delta′-LiAl3 by PBEsol+D3(BJ) → electronic density of states near the Fermi level (within about 0.2 eV) 0.320 states/eV per atom, average band velocity magnitude at E_F 11.57 10⁵ m/s
delta2-MoN, ε_biax = +2% in the (0001) plane by revTPSS → electronic density of states near the Fermi level (within about 0.2 eV) 0.472 states/eV per atom, average band velocity magnitude at E_F 6.889 10⁵ m/s
AlNi (space group R-3m, No. 166), ε_biax = +4.5% in the (0001) plane by DFT-PBE → electronic density of states near the Fermi level (within about 0.2 eV) 0.402 states/eV per atom, average band velocity magnitude at E_F 6.486 10⁵ m/s, total energy per atom referenced to zero strain 36.17 meV atom⁻¹, half-trace of the in-plane stress tensor (compression negative) 9.505 GPa
SnCdSSe, nanosheet, constrained to the SnGeSSe lattice by DFT-PBE → electronic density of states near the Fermi level (within about 0.2 eV) 0.113 states/eV per atom
MoPdGe (space group P4/nmm, No. 129) by WC → electronic density of states near the Fermi level (within about 0.2 eV) 0.638 states/eV per atom
rock-salt ZrC by DFT-PBE → electronic density of states near the Fermi level (within about 0.2 eV) 0.151 states/eV per atom, average band velocity magnitude at E_F 5.640 10⁵ m/s
TiTaNbMo3 (space group Cmm2, No. 35), +1.5% shear deformation between [001] and [010] by DFT (LDA) → electronic density of states near the Fermi level (within about 0.2 eV) 0.894 states/eV per atom, total energy per atom referenced to zero strain 1.125 meV atom⁻¹, shearing stress 1.529 GPa
TaW (space group Cmmm, No. 65), uniaxially strained by -4.5% along [010] by DFT-r2SCAN → electronic density of states near the Fermi level (within about 0.2 eV) 0.699 states/eV per atom, average band velocity magnitude at E_F 6.738 10⁵ m/s, total energy per atom referenced to zero strain 19.12 meV atom⁻¹, uniaxial stress (tension positive) -8.878 GPa
Cu4SbAs (space group P4mm, No. 99), uniaxially strained by +1% along [100] by DFT-PBEsol → electronic density of states near the Fermi level (within about 0.2 eV) 0.316 states/eV per atom, total energy per atom referenced to zero strain 0.554 meV atom⁻¹, uniaxial stress (tension positive) 1.131 GPa
perovskite-type YRh3B (space group Pm-3m) by DFT (LDA) → electronic density of states near the Fermi level (within about 0.2 eV) 0.665 states/eV per atom
FeB-type HfSi by DFT-r2SCAN → electronic density of states near the Fermi level (within about 0.2 eV) 0.197 states/eV per atom
IrPt (space group R-3m, No. 166), ε_biax = -1.5% in the (10-10) plane by WC → electronic density of states near the Fermi level (within about 0.2 eV) 1.258 states/eV per atom, average band velocity magnitude at E_F 5.053 10⁵ m/s
MoCo2Al (space group Fm-3m, No. 225) by DFT (LDA) → electronic density of states near the Fermi level (within about 0.2 eV) 1.180 states/eV per atom, average band velocity magnitude at E_F 2.031 10⁵ m/s, spin polarization P close to the Fermi level -36.64 %, highest spin moment of any atom 0.742 μB
GeMoS2Se2 (space group Cm), on the lattice of SnMoS2Se2 by DFT-PBE → electronic density of states near the Fermi level (within about 0.2 eV) 0.434 states/eV per atom
Ge3Si2C (space group Imm2, No. 44), under 10 GPa pressure by DFT-PBEsol → electronic density of states near the Fermi level (within about 0.2 eV) 0.106 states/eV per atom
MoFeB2 (space group I41md, No. 109) by DFT (LDA) → electronic density of states near the Fermi level (within about 0.2 eV) 0.544 states/eV per atom, spin polarization P close to the Fermi level -31.23 %, highest spin moment of any atom 1.573 μB
ZrSnTe4 (space group P-3m1, No. 164), ε_biax = +0.5% in the (0001) plane by r²SCAN+D3(BJ) → electronic density of states near the Fermi level (within about 0.2 eV) 0.243 states/eV per atom, total energy per atom referenced to zero strain 0.374 meV atom⁻¹, half-trace of the in-plane stress tensor (compression negative) 0.404 GPa
W2Pt (space group Fm-3m), on the lattice of W2Ni by DFT-PBEsol → electronic density of states near the Fermi level (within about 0.2 eV) 0.856 states/eV per atom, average band velocity magnitude at E_F 5.792 10⁵ m/s
Ag2H2PCl (space group Amm2), at 12 GPa by DFT (LDA) → electronic density of states near the Fermi level (within about 0.2 eV) 0.065 states/eV per atom
Cu2NF (space group P-4m2, No. 115), +3% (001) biaxial strain, out-of-plane dimension fixed by DFT-PBE → electronic density of states near the Fermi level (within about 0.2 eV) 0.365 states/eV per atom, average band velocity magnitude at E_F 3.264 10⁵ m/s, half-trace of the in-plane stress tensor (compression negative) 5.281 GPa
MnCo4Ni3 (space group P-4m2) by DFT-PBE (remark: doubtful: the average over energy may be far from the value at the Fermi level itself, and can even change the other way) → electronic density of states near the Fermi level (within about 0.2 eV) 1.075 states/eV per atom
La2MnAlSe6 (space group P4/mmm, No. 123) by DFT-PBE (remark: doubtful) → electronic density of states near the Fermi level (within about 0.2 eV) 0.150 states/eV per atom, spin polarization P close to the Fermi level 8.78 %, highest spin moment of any atom 3.263 μB
Ni4GeSi3 (space group Pm, No. 6), uniaxially strained by +1.5% along [100] by DFT-PBE → electronic density of states near the Fermi level (within about 0.2 eV) 0.309 states/eV per atom, total energy per atom referenced to zero strain 1.616 meV atom⁻¹, uniaxial stress (tension positive) 2.720 GPa
SnSi3C2Ge2 (space group P3m1, No. 156) by rev-vdW-DF2 → electronic density of states near the Fermi level (within about 0.2 eV) 0.201 states/eV per atom